crystal	symmetry	system	method	remark	net spin moment of the cell [μB]	largest spin moment on one atom [μB]
ScNiF5	C2/c	neutral Ni-on-Sc antisite, 28-atom cell	DFT (r2SCAN)	not the ground state	11	1.893